Simulation summary

gaseous SiCl3(hmds)⁻, doublet, anion of: (bis(trimethylsilyl)amino)trichlorosilane by ωB97X-D3(BJ) → maximum Hirshfeld spin population ρ$_s$(Cl) 0.18, Hirshfeld spin population on the bis(trimethylsilyl)amido ligand 0.08